Task: estimate the HISS result for O at an interstitial site near the interface between (0001)-oriented 4H-SiC and its Al₂O₃ overlayer (0.4 Å into the amorphous Al2O3 from interface 2, the C face, (000-1), of 4H-SiC against Al2O3, bonded to 3 Si at charge +2, bonded to 2 Al + 1 C at charge -2) (remark: one site in one model; includes a wider rearrangement of the stack; the defect moves or rebonds away from this site; its depth differs with its charge; the same calculation in HSE06 missed its lab check).
Answer: defect effective U parameter centered on charge state +1 -0.61 eV

Task: estimate the RPBE//rev-vdW-DF2 result for Co(CO)₃(NO)* → Co(CO)₂(NO)* + CO* on Cl-precovered, Si-terminated CoSi₂(111) (8.1 Cl/nm²) (supercell area of 1.12 nm²) (remark: the surface itself rearranges).
Answer: TS energy vs. gas-phase reactant 1.82 eV

Task: estimate the r2SCAN+rVV10 result for a neutral S atom on Si's site in 2×1-reconstructed clean Si(001) surface at +1.5% biaxial in-plane strain (2.44 nm² supercell) (remark: the reference's carrier lies at the surface, so it depends on that one's depth).
Answer: average length of the bonds to the host lattice formed by sulfur in the topmost atomic plane 2.36 angstrom, mean nearest-neighbour S–host distance in the third atomic layer, below a dimer row 2.37 angstrom and mean S-host bond distance (S in the 6th atomic layer) 2.45 angstrom

Q: What does r2SCAN give for S trapped at a vacancy of Ni in Ni2 Si1 in #62 (most stable of the nonequivalent Ni vacancy sites, S neighboring 8 Ni, one Si displaced from its regular site to a lattice site of Ni)?
A: The minimum S-Ni distance is 2.12 angstrom and the S–vacancy distance (vacancy on the nearest ideal Si site) is 0.30 angstrom.

Task: estimate the r2SCAN+rVV10 on r2SCAN geometries result for the recoil ejection of SiH from the surface of (2×1)-reconstructed Si₀.₅Ge₀.₅(100) surface with every dimer atom capped by a single H (kick along the outward normal to the group SiH as a whole, which has 2 Si-Ge and 1 Si-Si bonds to the surface and whose Si lies 1.50 Å below the highest atom, 1.22 nm² cell at 0 K) (remark: not checked against measurements).
Answer: ΔE for removal of neutral SiH to infinity (all atoms frozen) 6.92 eV

Q: What does r2SCAN+rVV10//rev-vdW-DF2 give for the reaction cyclo[CCHCH(O)CHCH]* → cyclo[CCCHCH(O)CH]* + H* on Ir(100) (remark: not checked against measurements)?
A: The surface reaction energy ΔE, each adsorbate in its own cell is -0.14 eV.

Q: What does DD-PBE0 on HSE06 geometries give for a defect pair of Ge substituting for Y and Hf substituting for Y in cubic Y₂O₃ (charge -1, spin 1/2, on the Y site with 6 O at a mean 2.28 Å and the Y site with 6 O at a mean 2.28 Å, about C1 symmetry, nucleus: Y with 6 O at 2.27 to 2.33 Å, 3.3 Å from the atom with the most spin) (remark: the isotropic part lacks core polarization)?
A: The isotropic hyperfine constant a of yttrium-89 is -0.81 MHz and the Y-89 axial HFCC b (A∥ = a_iso + 2b) is -0.81 MHz.

Task: estimate the detailed balance with unit sticking on optB88-vdW//rev-vdW-DF2 result for Al(CH3CH(CH2)CH3)2Cp adsorbed on Al/Cu-terminated θ-CuAl2(101) (remark: the same calculation in rev-vdW-DF2 missed its lab check on binding energies).
Answer: log10(k_d/s⁻¹) for desorption at 200 °C 2.7, log10(k_d/s⁻¹) for desorption at 300 °C 5.5 and log10(k_d/s⁻¹) for desorption at 400 °C 7.4

Q: What does HSE06 give for a defect pair of Be substituting for Si and the O interstitial in 4H-SiC in #186 (lowest formation energy configuration for each q) (remark: its two charges lie on unlike sites or axes; not checked against measurements)?
A: The (0/-1) charge transition level above the VBM at -1.5% hydrostatic volume change is 1.486 eV, the (0/-1) charge transition level above the VBM at +1.5% hydrostatic volume change is 1.331 eV, the (0/-1) charge transition level above the VBM at +2% biaxial strain in the (001) plane is 1.030 eV, the ε(0/-1) − E_VBM for the lowest-energy orientation under [100] uniaxial stress at -1% strain is 1.479 eV and the ε(0/-1) − E_VBM for the lowest-energy orientation under [100] uniaxial stress at +1% strain is 1.358 eV.

Task: estimate the rev-vdW-DF2 result for the sublimation In2(dmae)2(Me)4(s) → In2(dmae)2(Me)4(g) (molecular crystal, space group Pna21) (remark: this method missed its lab check on differences between like compounds; probably too high, as the crystal has no thermal expansion or disorder).
Answer: Δ_subS at 298 K and 1 bar 249 J/(mol K)

Q: What does r2SCAN+rVV10 give for the reaction O-H* + O-Pd(acac)* → (O)2Pd* + Hacac (later ligand exchange; following O-H* + Pd(acac)2 → O-Pd(acac)* + Hacac; the grafted Pd is bonded to one O and one OH of the surface) on a-SiO₂ (4.1 OH/nm²) (cell area 1.45 nm²) (remark: not checked against measurements; may be largely strain; one patch of a glass that a learned potential made; the initial surface has a lower form)?
A: The ΔE_rxn (to separated products) is 3.50 eV and the energy change to the adsorbed products, before desorption is 0.72 eV.

Task: estimate the r2SCAN+rVV10 result for h-BN-like ZnS with 50% Cd substitution on the cation sublattice, layers constrained to be planar (stress-free, Zn₂₄Cd₂₄S₄₈ SQS supercell, one configuration).
Answer: average volume per cation 43.21 Å3 and c/a ratio 1.384

Q: What does r2SCAN+rVV10//rev-vdW-DF2 give for the step from cyclo[CCHCH(O)CHCH]* and O* (initial state) to cyclo[CCCHCH(O)CH]* and OH* (final state) on the Rh(100) facet (remark: the same calculation in rev-vdW-DF2 missed its lab check)?
A: The reaction barrier referenced to the separately adsorbed reactants is 1.27 eV.

Task: estimate the rev-vdW-DF2 result for the band of the wag of H bonded to two B (mixed with the motion of the slab's own bonds; Si-B stretch of BH bonded to B and Si; the lower in wavenumber of 2 such; one mode per cell) at the reacting site after the step Si-H* + B2H6 → Si-B2H5* + H2 on Si(100)-(2×1):H with one H bonded to each Si of every dimer (1.2 nm² surface cell) (remark: not checked against measurements; the product may have lower forms).
Answer: IR intensity per cell with the field normal to the surface 2.5 km/mol

Q: What does PBEsol give for adsorbed atomic Cl on the (111) surface of Co in Fm-3m (unreconstructed, with the B step (close-packed, with a triangular microfacet), on the vicinal (332) surface with terraces 11.3 Å wide, one Cl per 7.3 Å of step, with Cl in the terrace's middle, in an hcp hollow, bonded to 3 Co of the terrace)?
A: The μ(Cl) is 0.1 μB.

Task: estimate the RPBE ΔSCF on r2SCAN+rVV10 geometries result for an O atom (in CH3O; bonded to C, and to W of the surface) of reacted Si(nPr)(OMe)3 (split into C5H13O2Si (on W) and CH3O (on W)) on clean W(110) (at a coverage of 0.67/nm²) (remark: not checked against measurements; other products may be lower).
Answer: core-level O 1s binding-energy shift (relative to O bonded to C and Si in gaseous Si(nPr)(OMe)3, after adding the adsorbate-free surface's work function) -1.95 eV

Task: estimate the rev-vdW-DF2 result for the reaction H2* → 2 H* on Al-terminated γ-TiAl(110) precovered with 8.8 H per nm² (supercell area of 1.37 nm²) (remark: this method missed its lab check on clean surfaces' barriers).
Answer: activation energy (E_a) relative to the adsorbed reactant state 0.85 eV, E_a,rev (from separately adsorbed products) 1.19 eV, TS energy vs. gas-phase reactant 0.80 eV and ΔE_TS relative to the clean surface (gas-phase reference for both) -0.04 eV

Task: estimate the r2SCAN+rVV10 on rescaled rev-vdW-DF2 geometries result for interstitial hydrogen just below the Si/Ti-terminated (0001) surface of Ti₅Si₃ (most favorable subsurface site in the 2.15–4.3 Å depth range for the most weakly adsorbed atom at a coverage of 10.4 H atoms per nm² (5 per supercell), the rest left on the surface) (remark: the same calculation in rev-vdW-DF2 missed its lab check on pure metals; the slab may have a lower magnetic state).
Answer: energy with respect to surface-adsorbed H -0.47 eV

Q: What does DD-PBE0 on HSE06 geometries give for a defect pair of C substituting for O and Sc substituting for Hf in m-HfO₂ (charge +1, spin 1, on the O site with 3 Hf at a mean 2.08 Å, about C1 symmetry, nucleus: C with 1 O at 1.32 Å, 1 Sc at 2.31 Å and 2 Hf at 2.45 to 2.46 Å, part of the defect and with the most spin) (remark: the ground state is unsure)?
A: The carbon-13 contact hyperfine coupling is 47.8 MHz, the axial component b of the carbon-13 hyperfine tensor (A∥ = a + 2b) is -30.7 MHz and the Voronoi atomic spin population ρ is 1.207 electrons.

Q: What does PBEsol on HSE06 geometries give for a defect pair of a Ge vacancy and the F interstitial in diamond-cubic Ge (at the measured lattice, charge 0, spin 1/2, about Cs symmetry, nucleus: Ge with 4 Ge at 2.44 to 2.47 Å, 6.08 Å from the atom with the most spin, mean of 2 alike) (remark: sensitive to the k-mesh)?
A: The Voronoi atomic spin population ρ is 0.016 electrons.

Q: What does r2SCAN on HSE06 geometries give for a defect pair of Ga substituting for Al and interstitial O in corundum (Al₂O₃) (charge +1, spin 1/2, about C1 symmetry, nucleus: Al with 6 O at 1.80 to 2.03 Å, 2.77 Å from the atom with the most spin)?
A: The aluminum-27 nuclear quadrupole coupling eQV_zz/h is 4.53 MHz and the Voronoi atomic spin population ρ is 0.001 electrons.

Q: What does HSE06 give for a defect pair of Zr substituting for Al and an Al vacancy in wurtzite AlN (charge 0, spin 1, about Cs symmetry, nucleus: N with 2 Al at 1.81 Å and 1 Zr at 1.95 Å, 3.31 Å from the atom with the most spin)?
A: The N_p↑ − N_p↓ in the atom's PAW sphere is 0.028 electrons.

Q: What does optB88-vdW//rev-vdW-DF2 give for SiH₃OCH₃ adsorbed at the Si-terminated ZrSi₂(021) surface, indexed with c < a < b (remark: the same calculation in rev-vdW-DF2 missed its lab check)?
A: The energy of adsorption (negative = exothermic) is -0.79 eV and the E_form using CH₄, H₂O, SiH₄ and H₂ gases as references is -0.38 eV.

Task: estimate the HISS result for an O vacancy near the interface of amorphous SiO2 on β-Ga2O3(010) (1.5 Å into the amorphous SiO2 from interface 1, at a site bonded to 2 Si) (remark: one site in one model; shallow levels aren't counted; includes a wider rearrangement of the stack).
Answer: lowest-formation-energy charge state, E_F at VBM of β-Ga₂O₃ 2 e and stable charge with the Fermi level at the CBM of β-Ga₂O₃ 0.00 e